Simulation summary

- Si(100)-(2×1), with one NH2 and one H on each dimer, and every NH2 on the same side of the row, recoil ejection of NH2 from the surface, kick along the outward normal to the group NH2 as a whole, which has 1 N-Si bond to the surface and whose N lies 0.61 Å below the highest atom, 1.18 nm² cell at 0 K: r2SCAN (remark: Bader's method divides the host's own bonds unreliably) mean Bader charge ⟨q_Si⟩ of its bonding partners before the recoil 0.86 e